Calculations on NH2 on Ir(111) with 1.9 preadsorbed MeCp ligands per nm² (surface cell area 1.61 nm²) with RPBE//rev-vdW-DF2 (remark: the same calculation in rev-vdW-DF2 missed its lab check on clean surfaces) yield a ΔE_form (ref. NH3(g) and H2(g)) of 0.44 eV.

Calculations on adsorbed SiHF on Si-terminated Mo5Si3(110) with RPBE//rev-vdW-DF2 (remark: the same calculation in rev-vdW-DF2 missed its lab check) yield a formation energy relative to HF(g), SiH4(g) and H2(g) of -1.46 eV.

Calculations on the V_O+H complex in a-InZnO with In:Zn = 2:1 (mean over 5 sites with 3 In around the site, Fermi level at the conduction band minimum, against ½O2 and ½H2) with HSE06 (remark: a learned potential made the glass; not checked against measurements) yield a defect formation energy E^f[X^q] for q = +1 of 2.30 eV.

With r2SCAN+rVV10//rev-vdW-DF2, we obtain for Rh(211) with adsorbed cyclo-CH(O)CH2CH2CHCHCH2CH2CH (remark: the same calculation in rev-vdW-DF2 missed its lab check; the slab's lower magnetic state isn't used) a formation energy relative to H2O(g), CH4(g) and H2(g) of 6.90 eV.

Calculations on W(cyclo[CCHCHCHCH])Cp adsorbed on W(110) with RPBE//rev-vdW-DF2 (remark: the same calculation in rev-vdW-DF2 missed its lab check) yield a formation energy referenced to solid W and gas-phase CH4 and H2 of 11.37 eV.

Calculations on CHCO adsorbed on Ru(0001) with optB88-vdW//rev-vdW-DF2 (remark: the same calculation in rev-vdW-DF2 missed its lab check) yield a formation energy relative to CH4(g), H2O(g) and H2(g) of 2.13 eV.

Calculations on chlorine interstitial (Cl_i) in a-In-Ga-Zn-O with In:Ga:Zn = 4:2:3 (at a site where it rests at charge -1 as a chloride ion, with Cl bonded to Zn at 2.62 Å, In at 2.67 Å, Zn at 2.76 Å, In at 2.81 Å, In at 2.97 Å, Fermi level at the conduction band minimum, against ½Cl2) with HSE06 (relaxed in HSE06) (remark: a learned potential made the glass; not checked against measurements; one site in one model) yield a defect formation energy E^f[X^q] for q = -1 of -1.27 eV.

With rev-vdW-DF2, we obtain for CH3C(CH)NCCHN* on Al/Co-terminated CoAl(110) (remark: this method missed its lab check) a formation energy relative to CH4(g), NH3(g) and H2(g) of 5.50 eV.